First-principles data

| Crystal | System | Theory | Remark | Desorption energy of the etch product [eV] |
|---|---|---|---|---|
| LaF₃(0001) | reaction La(C2H5)* + 2 F* → La vacancy + LaF2(C2H5)(g) at a top La atom (originally bonded to 9 F), lateral cell area of 1.33 nm² | r²SCAN+rVV10 | not checked against measurements | 6.08 |
| bare (0001) surface of α-Al₂O₃ | reaction Al(OCH3)3* + 3 H* (on O) → Al vacancy holding 3 H + Al(OCH3)3(g) at a top Al atom (originally bonded to 3 O), lateral cell area of 1.37 nm² | HSE06-D3(BJ)//r²SCAN+rVV10 | not checked against measurements | 6.34 |
| (110) facet of α-PdCl₂ | reaction Pd(acac)* + Cl* → Pd vacancy + PdCl(acac)(g) at a top Pd atom (originally bonded to 4 Cl), lateral cell area of 1.55 nm² | HSE06-D3(BJ)//r²SCAN+rVV10 | not checked against measurements; a state may be metastable | 3.88 |
| a-HfO₂ with an areal fluorine density of 6.7×10¹⁴ cm⁻² | reaction Hf(C2H5)* + 3 F* → Hf vacancy + HfF3(C2H5)(g) at a top Hf atom (originally bonded to 5 F and 1 O), lateral cell area of 1.19 nm² | RPBE//r²SCAN+rVV10 | not checked against measurements; one patch of a glass that a learned potential made; the surface is metastable, as it has a lower form | 1.36 |
| (0001) surface of cobalt with one adatom | reaction Co(tfac)* → Co(tfac)(g) (tfac = trifluoroacetylacetonate) at the added Co atom (originally bonded to 3 Co), lateral cell area of 1.31 nm² | RPBE//r²SCAN+rVV10 | not checked against measurements | 0.87 |
| amorphous GaF₃ | reaction GaCl2* + F* → Ga vacancy + GaFCl2(g) at a top Ga atom (originally bonded to 5 F), lateral cell area of 1.39 nm² | RPBE//r²SCAN+rVV10 | not checked against measurements; a state may be metastable; one site of one small amorphous model | 1.17 |
| fluorinated (-111) facet of m-ZrO₂ carrying 18.0 F per square nanometre | reaction ZrBr* + 3 F* → Zr vacancy + ZrF3Br(g) at a top Zr atom (originally bonded to already come out onto the surface, 6.4 Å from its site, and has 6 F), rebuilt surface, 1.33 nm² simulation cell | HSE06-D3(BJ)//r²SCAN+rVV10 | not checked against measurements; a state may be metastable; the surface has many rebuilt forms, and lower ones may exist; the surface is metastable, as it has a lower form | 2.48 |
| fluorinated β-Ga₂O₃(010), θ(F) = 11.6 nm⁻² | reaction Ga(hfac)3* → Ga vacancy + Ga(hfac)3(g) at a top Ga atom (originally bonded to 3 F and 2 O), lateral cell area of 1.37 nm² | ωB97M-V//r²SCAN+rVV10 | not checked against measurements; a state may be metastable; crowded by its periodic images; the surface is metastable, as it has a lower form | 3.16 |
| MgCl₂(10-14) | reaction MgI2* → Mg vacancy + MgI2(g) at a top Mg atom (originally bonded to 5 Cl), lateral cell area of 1.56 nm² | HSE06-D3(BJ)//r²SCAN+rVV10 | not checked against measurements | 3.30 |
| amorphous AlOF | reaction Al(NH3)* + 3 F* → Al vacancy + AlF3(NH3)(g) at a top Al atom (originally bonded to 4 F and 2 O), in a rebuilt form of the surface, 1.39 nm² cell | ωB97M-V//r²SCAN+rVV10 | not checked against measurements; a state may be metastable; one site of one small amorphous model | 4.82 |
| amorphous ZrF₄ | reaction ZrCl* + 3 F* → Zr vacancy + ZrF3Cl(g) at a top Zr atom (originally bonded to 6 F), lateral cell area of 1.39 nm² | r²SCAN+rVV10 | not checked against measurements; one site of one small amorphous model | 2.91 |
| bixbyite-structure In₂O₃(111) fluorinated to 3.4 F per nm² | reaction In(C2H5)3* → In vacancy + In(C2H5)3(g) at a top In atom (originally bonded to 3 O and 3 F), lateral cell area of 1.78 nm² | RPBE//r²SCAN+rVV10 | not checked against measurements; a state may be metastable | -0.46 |
| bare MgO(100) | reaction MgCl2(PMe3)* + 2 H* (on O) → Mg vacancy holding 2 H + MgCl2(PMe3)(g) at a top Mg atom (originally bonded to 5 O), 1.41 nm² cell | ωB97M-V//r²SCAN+rVV10 | not checked against measurements; a state may be metastable | 3.15 |
| α-AlF3(01-12) at its fivefold site | reaction Al(Me2amd)* + 2 F* → Al vacancy + AlF2(Me2amd)(g) (Me2amd = N,N'-dimethylacetamidinate) at a top Al atom (originally bonded to 5 F), 1.92 nm² cell | r²SCAN+rVV10 | not checked against measurements | 6.27 |
| β-ZrF4(100) | reaction ZrI3* + F* → Zr vacancy + ZrFI3(g) at a top Zr atom (originally bonded to 6 F), 1.54 nm² cell | RPBE//r²SCAN+rVV10 | not checked against measurements | -1.55 |
| fluorinated (-111) facet of m-ZrO₂ carrying 18.0 F per square nanometre | reaction ZrCl2* + 2 F* → Zr vacancy + ZrF2Cl2(g) at a top Zr atom (originally bonded to already come out onto the surface, 6.4 Å from its site, and has 6 F), rebuilt surface, 1.33 nm² simulation cell | HSE06-D3(BJ)//r²SCAN+rVV10 | not checked against measurements; the surface has many rebuilt forms, and lower ones may exist; the surface is metastable, as it has a lower form | 2.44 |